Simulation summary

| Compound | Symmetry | Case | Method | Remark | Result |
|---|---|---|---|---|---|
| α-quartz SiO2 | - | substitutional Hg on the Si site, charge -1, spin 1/2, about C2 symmetry, nucleus: O with 2 Si at 1.60 to 1.63 Å, 4.66 Å from the atom with the most spin, mean of 2 alike | HSE | - | smallest-magnitude principal value of the ¹⁷O hyperfine tensor -5.16 MHz; ¹⁷O principal hyperfine coupling constant (middle by magnitude) -5.25 MHz; oxygen-17 hyperfine interaction tensor eigenvalue farthest from zero -11.0 MHz; core contribution to the ¹⁷O Fermi contact term 1.39 MHz |
| wurtzite GaN | P63mc | Al on Ga's site next to interstitial F, charge 0, spin 1/2, about Cs symmetry, nucleus: F with 1 Al at 1.72 Å, part of the defect, 2.1 Å from the atom with the most spin | r2SCAN on HSE06 geometries | this charge is never the stable one | ∫(ρ↑ − ρ↓) dV over the atom's Voronoi cell 0.081 electrons |
| IrSi | Pnma | MnP-type structure, axes b < a < c, in tension along [010], other stresses relaxed | r²SCAN | past the first instability in r2SCAN | σ_true (tension, ε = 17.5%) 15.4 GPa; σ_true (tension, ε = 20%) 19.1 GPa; σ_true (tension, ε = 22.5%) 22.3 GPa; σ_true (tension, ε = 25%) 24.1 GPa; σ_true (tension, ε = 26.1%) 24.2 GPa; σ_true (tension, ε = 27.5%) 23.9 GPa |
| amorphous In-Ga-Zn oxide (In:Ga:Zn = 1:4:1) | - | O atom (bonded to 3 Ga; 3.14 Å from the defect) at an O vacancy holding one H (charge -1; as H on metal; the missing O was bonded to 1 In, 1 Ga and 1 Zn; nearest metals Ga at 1.7 Å, In at 2.0 Å, Zn at 2.2 Å, Ga at 3.2 Å and Ga at 3.7 Å) | LAK on r2SCAN geometries | such values missed their lab check; a learned potential made the glass; metals trap two of the electrons, and in HSE06 such forms are almost never as stable as charge +1 | oxygen-17 quadrupolar coupling C_Q 4.10 MHz |
| MoCl5 adsorbed on the fluorinated wurtzite ZnO(10-10) surface with a surface F density of 11.9 nm⁻² | - | coverage 0.75 per nm², intact | HSE06-D3//r2SCAN+rVV10 | not checked against measurements; partly dissociated, with a bond stretched by over 18%; the surface is metastable, as it has a lower form; at best metastable, as a reacted form is lower in r2SCAN+rVV10; a bond of the surface opens | binding energy to the surface (negative if bound) -2.31 eV |
| Sb_1 on Ru(10-10) | - | - | r2SCAN+rVV10 | not checked against measurements; the slab's magnetism may be an artefact | energy change on adsorbing an isolated atom on the surface (negative if bound) -5.315 eV |
| amorphous In-Ga-Zn oxide (In:Ga:Zn = 2:1:3) | - | O atom (bonded to 4 Zn at 1.93 to 2.06 Å), defect-free, quenched sample 5 | r2SCAN with semicore states | such values missed their lab check; a learned potential made the glass | oxygen-17 quadrupolar coupling C_Q 1.62 MHz |
| cubic TiN | Fm-3m | migration of the C interstitial, at rest C takes a site of N and pushes that atom out, under 1 bar each of CH4 and H2, as if the solution stayed dilute and no compound formed | PBEsol + harmonic transition-state theory on rescaled r2SCAN geometries and vibrations | not checked against measurements; a lower path may have been missed | log₁₀[Φ/(atoms m⁻¹ s⁻¹)] at 100 °C -82.5; log₁₀[Φ/(atoms m⁻¹ s⁻¹)] at 400 °C -33.3; log₁₀[Φ/(atoms m⁻¹ s⁻¹)] at 800 °C -10.3 |
| bulk CdF2 | Fm-3m | etch reaction CdF2(s) + H(Me2amd)(g) → CdF(Me2amd)(g) + HF(g) (Me2amd = N,N'-dimethylacetamidinate) | ωB97M-V//r2SCAN+rVV10 | only r2SCAN+rVV10 has a lab check's verdict | overall reaction energy per removed atom 3.05 eV |
| pristine C54 TiSi2(001) | - | Br atom (bonded to Ti, and to Ti of the surface; Br-Ti 2.87 Å, Br-surface Ti 2.71 Å; one of 2 alike) of intact adsorbed TiBr4, coverage 0.64 per nm² | r2SCAN ΔSCF on r2SCAN+rVV10 geometries | not checked against measurements; the thin slab distorts; the surface is metastable, as it has a lower form; partly dissociated, with a bond stretched by over 18% | Br 3d5/2 binding energy shift relative to Br bonded to Ti in gas-phase TiBr4 (work function of the adsorbate-free surface added) -3.33 eV; Br 3d5/2 BE shift, initial-state part (adsorbate-free surface WF added, reference: Br bonded to Ti in gas-phase TiBr4) -1.19 eV; electronic relaxation part of the work-function-corrected bromine 3d5/2 XPS shift vs. Br attached to Ti in TiBr4 vapour (Φ of the adsorbate-free surface added) -2.14 eV |
| gaseous Ti(OMe)4(OH2) | - | name: aquatetramethoxotitanium | G0W0@ωB97X-D3(BJ)//ωB97X-D3(BJ) | not checked against measurements | binding energy of occupied level 13 counted down from the HOMO, degenerate levels counted once 15.6 eV; binding energy of occupied level 14 counted down from the HOMO, degenerate levels counted once 18.9 eV; binding energy of occupied level 15 counted down from the HOMO, degenerate levels counted once 21.6 eV; binding energy of occupied level 16 counted down from the HOMO, degenerate levels counted once 29.8 eV; binding energy of occupied level 17 counted down from the HOMO, degenerate levels counted once 32.5 eV |
| amorphous In-Zn mixed oxide with a molar In-to-Zn ratio of 1:5 | - | Zn atom (bonded to 4 O; 3.73 Å from the defect) at an O vacancy holding one H (charge +1; as H on metal; the missing O was bonded to 4 Zn; nearest metals Zn at 1.9 Å, Zn at 2.0 Å, Zn at 2.0 Å, Zn at 2.6 Å and In at 3.0 Å) | LAK on r2SCAN geometries | such values missed their lab check; a learned potential made the glass | zinc-67 quadrupolar coupling C_Q 15.8 MHz |
| MoOCl3* → MoOCl2* + Cl* on Mo(110) already carrying 7.1 × 10¹⁴ CH3/cm² | - | 1.12 nm² cell | harmonic transition-state theory on r2SCAN+rVV10//rev-vdW-DF2 | the same calculation in rev-vdW-DF2 missed its lab check on clean surfaces' barriers; the layer rearranges into a higher form than its reference, and a lower one may exist; the barrier may be too high, as the path starts above the reactants' lowest state; the saddle has no imaginary mode on a rigid slab; an earlier saddle may be higher; may be too fast, as any rise to the separated fragments isn't counted | log10 k_fwd (s⁻¹) at 200 °C 0.3; log10 k_fwd (s⁻¹) at 300 °C 2.5; log10 k_fwd (s⁻¹) at 400 °C 4.0 |
| an adlayer of CoCp on Co/Si-terminated CoSi2(110) | - | 1.62 nm² cell | rev-vdW-DF2 | not checked against measurements | ΔE_f per adsorbate at 4.3 nm^-2 vs. Co(s), CH4(g), H2(g), mean 5.22 eV |
| gaseous Si5H12 | - | name: neopentasilane | binary-encounter-Bethe (BEB) theory on G0W0 levels//ωB97X-D3(BJ) | not checked against measurements | E(σ_max) for electron-impact ionization 56 eV |
| amorphous In-Ga-Zn oxide (In:Ga:Zn = 2:1:2) | - | In atom (bonded to 6 O at 2.07 to 2.45 Å), defect-free, quenched sample 7 | r2SCAN with semicore states | such values missed their lab check, which had only other elements; a learned potential made the glass | ¹¹⁵In NMR quadrupolar coupling parameter C_Q -348 MHz |
| near-interface N vacancy in Si3N4/GaN(1-100) | - | 1.6 Å into the GaN from interface 2, at a site bonded to 4 Ga | HSE | one site in one model; a metastable level; not converged with the cell's size; this method missed its lab check | (+3/+2) charge transition level above the VBM of GaN 0.86 eV; (+3/+2) charge transition level below the CBM of GaN 2.35 eV; trap energy E_T − E_V for the +3/+2 transition, with respect to the a-Si3N4 valence band -0.15 eV; (+3/+2) charge transition level below the CBM of amorphous Si3N4 4.59 eV |
| aqueous cleavage of the Ti-N bond of Ti(NH2)3-NHTi(NH2)3 (a cluster model of a nitrogen-rich nitride of Ti) by HF with H3O⁺ | - | 3 further explicit waters, etchant at 1 mol/L, its parts already together, a path on which the metal first binds the new group | r2SCAN-D4/SMD//B3LYP-D4 | this method missed its lab check; includes the metal's uptake of water; the metal may hold too few waters; forms with a further bridge, which can be much lower, were left out | Gibbs free energy of the intermediate (bond intact, new non-water ligand on the metal) relative to the separated reactants at 25 °C -561.5 kJ/mol; Gibbs free energy of TS2 (Ti–N bond cleavage) relative to the separated reactants at 25 °C -517.9 kJ/mol |
| the reaction Cu(acac)2(g) + SiH(CH3)3(g) → Cu(s) + Si(CH3)3(OC(CH3)(CHC(CH3)(O)))(g) + Hacac(g) | - | Hacac: acetylacetone (enol), acac: acetylacetonate | ωB97M(2) with measured sublimation enthalpies | the same calculation in ωB97M-V missed its lab check | ΔH_rxn(298 K) -1.39 eV |
| Ru_3 cluster on the clean InP(110) surface | - | lowest form found, including any reaction with the surface | GGA-PBEsol | the same calculation in r2SCAN+rVV10 missed its lab check; an atom lies within the surface; it reacts with the surface, and a lower structure may well be missing | energy gain per atom on clustering of isolated adatoms (positive if clustering is favourable) 1.01 eV; energy per atom relative to the bulk metal 0.63 eV |
| cyclo[CH(SiI)CHCHCHCH]* → cyclo[CH(Si)CHCHCHCH]* + I* on the Si-terminated ZrSi2(021) surface (axes c < a < b) | - | - | harmonic transition-state theory on r2SCAN+rVV10//rev-vdW-DF2 | the same calculation in rev-vdW-DF2 missed its lab check on barriers | log10 k_fwd (s⁻¹) at 200 °C 10.1; log10 k_fwd (s⁻¹) at 300 °C 10.9; log10 k_fwd (s⁻¹) at 400 °C 11.4; log10 k_b (s⁻¹ per site, unit coverages) at 300 °C 1.3 |
| a shorted capacitor of polar (Pca21) Hf0.5Zr0.5O2 (111) between Re(0001) electrodes | - | 6 cation planes thick, ordered alloy, hcp Re strained to fit the film, abrupt single-domain model, polarization counted from cubic fluorite, at the interface that the polarization points toward | r2SCAN+rVV10 | not checked against measurements | areal density of O(film)–Re(electrode) contacts 6.6 per nm²; min. contact length (film O to electrode Re) 2.07 angstrom; average O–Re contact length (O in the film, Re in the electrode) 2.13 angstrom; areal density of Hf(film)–Re(electrode) contacts 13.3 per nm²; min. contact length (film Hf to electrode Re) 2.98 angstrom; average Hf–Re contact length (Hf in the film, Re in the electrode) 3.35 angstrom |
| hydroxylated β-Ga2O3(010) at a terminal OH coverage of 5.8 nm⁻² and a bridging OH coverage of 5.8 nm⁻² | - | C atom (in C9H17N2Zr; bonded to H, 2 C and Zr; one of 5 alike) of the adsorbed product of the step O-H* + ZrCp(NMe2)3 → O-Zr(C5H5)(NMe2)2* + HNMe2, coverage 0.73 per nm² | PBEsol ΔSCF on r2SCAN+rVV10 geometries | its lab check passed, but had no case like this; the product may have lower forms | E_B(C 1s) (adsorbate-free surface E_vac = 0, calibrated to one experimental line) 289.56 eV |
| 4H-SiC | P63mc | Zn on Si's site, on the hexagonal site of Si, net spin 1 μB at charge -1 and 0 μB at charge -2 | r²SCAN | such values missed their lab check | lattice relaxation energy in charge state -1, starting from the relaxed structure of charge state -2 0.22 eV; mean number of phonons emitted (Huang–Rhys factor) on relaxing in charge state -1 from the charge -2 geometry 3.7; effective phonon energy at charge -1, -1/-2 configuration coordinate 46 meV; lattice relaxation energy in charge state -2, starting from the relaxed structure of charge state -1 0.31 eV; mean number of phonons emitted (Huang–Rhys factor) on relaxing in charge state -2 from the charge -1 geometry 4.8; effective phonon energy at charge -2, -1/-2 configuration coordinate 55 meV |
| 2H-AlN | - | Co interstitial, charge +1, 2 unpaired electrons, no free-carrier scattering, 1e20 defects/cm³, averaged over directions | r2SCAN + T-matrix and Boltzmann transport | this method missed its lab check on dopants that give free carriers; the defect's scattering is probably a little low; leaves out scattering by the defect's spin or reorientation | suppression of the phonon thermal conductivity at 300 K 55 %; additional thermal resistivity at 300 K 3.5 m K/kW |
| aqueous conversion of [Pb(C6H6O7)(H2O)5] (distorted pentagonal pyramidal, singlet, ligand bound by 1 carboxyl O, protonated at alcohol O and carboxyl O) to [Pb(C6H6O7)(H2O)3] (square pyramidal, singlet, ligand bound by 1 alcohol OH and 1 carboxyl O, protonated at carboxyl O and coordinated alcohol O) | - | balanced by liquid water; ligand, in any protonation state: citrate | r2SCAN-D4/SMD//B3LYP-D4 with no outer waters | not checked against measurements | standard Gibbs free energy change at 25 °C -1.1 kJ/mol |
| (111) cubic CdS surface | F-43m | 20.4 Å slab, relaxed in the 1×1 cell, cut between atomic planes 2.54 Å apart, with Cd outermost on one side and S on the other, on the side cut with Cd outermost, for the S atom 0.59 Å below the outermost atom | r²SCAN | may depend on the slab's thickness | z − z_bulk (z along the outward surface normal) 0.11 angstrom; in-plane displacement from the bulk position 0.01 angstrom; Bader effective charge Q -0.90 e; closest S-Cd contact 2.47 angstrom |
| solid Mo(iPr-guan)(NtBu)2Cl | - | molecular crystal, space group C2/c, 4 formula units per primitive cell, hypothetical packing copied from the W analogue | rev-vdW-DF2 | this method missed its lab check on differences between like compounds; this functional's sublimation energies depend on the pseudopotentials | sublimation energy at 0 K without ZPE 133.3 kJ/mol; ΔH_sub(298 K) estimated as ΔE_static − 2RT 128.3 kJ/mol; crystal dissociation energy into unrelaxed monomers 141.9 kJ/mol; energy of the gas-phase optimised molecule relative to the isolated molecule in its crystal conformation -8.6 kJ/mol |
| the reaction Ni(tmeda)Cl* + AlH(CH3)2Cl* → Ni(tmeda)(CH3)Cl* + AlH(CH3)Cl* on Al-terminated NiAl(100) | - | tmeda: tetramethylethylenediamine | harmonic transition-state theory on r2SCAN+rVV10//rev-vdW-DF2 | the same calculation in rev-vdW-DF2 missed its lab check on barriers; a bond is so stretched that an adsorbate may be little more than its pieces; only an estimate, as no saddle converged | common logarithm of the rate constant of the forward reaction in s⁻¹ per site, at 200 °C and unit coverages 3.6; common logarithm of the rate constant of the forward reaction in s⁻¹ per site, at 300 °C and unit coverages 5.1; common logarithm of the rate constant of the forward reaction in s⁻¹ per site, at 400 °C and unit coverages 6.2; log10 k_b (s⁻¹ per site, unit coverages) at 300 °C 9.8 |
| bixbyite In2O3 | Ia-3 | substitutional N on the O site, net spin 1 μB at charge +2 and 0 μB at charge +1 | HISS | one charge is never the lowest (negative U); the host also self-traps holes; such values missed their lab check | photoluminescence linewidth at 0 K for recombination of a valence-band hole with the defect in charge state +1 0.51 eV |
| amorphous In-Ga oxide (In:Ga = 3:1) | - | O atom (bonded to 4 In; 3.55 Å from the defect) at interstitial H (charge -1; as H on metal; nearest metals Ga at 1.6 Å, In at 2.3 Å, In at 3.0 Å, Ga at 3.4 Å and In at 3.5 Å) | r²SCAN | such values missed their lab check; a learned potential made the glass; usually not the lowest form at this charge; includes a lasting rearrangement of the glass | oxygen-17 quadrupolar coupling C_Q -1.63 MHz; η (EFG) 0.28 |
| Si-terminated NbSi2(10-12) with one Nb atom 0.7 Å below the surface replaced by Pd | - | - | RPBE on rescaled rev-vdW-DF2 geometries | the same calculation in rev-vdW-DF2 missed its lab check on pure metals | ΔE_sub (Pd from Pd(s), Nb to Nb(s)) 0.30 eV; seg. energy (ref. like site at depth 4.1 Å, negative favors this site) -1.42 eV |